According to r²SCAN, NaMoSbO5 (space group P21/c) has a ratio of bulk modulus to shear modulus of 2.13, a v<sub>l</sub> of 4.04 km/s, a transverse speed of sound of 2.17 km/s, an average speed of sound of 2.42 km/s, a T<sub>D</sub> of 286 K and a glass limit of κ<sub>lat</sub> of 0.73 W/(m K).

At the r2SCAN+rVV10 level, Ba<sub>8</sub>PdO<sub>2</sub> (space group C2/m) (remark: metallic, and in good metals electrons carry most of the heat) shows a ratio of bulk modulus to shear modulus of 1.93, a v<sub>l</sub> of 2.14 km/s, a transverse speed of sound of 1.18 km/s, an average speed of sound of 1.32 km/s, a T<sub>D</sub> of 107 K and a glass limit of κ<sub>lat</sub> of 0.19 W/(m K).